Computed values

PBE predicts that HfCaGeO5 in C2/c has a ΔH_f of -2.75 eV atom⁻¹. r²SCAN gives AlMgNaF6 in P-31c a mass per unit volume of 2.95 g cm⁻³, an energy relative to the most stable decomposition products of 8 meV per atom and a cohesive energy E_c of 4.98 eV atom⁻¹.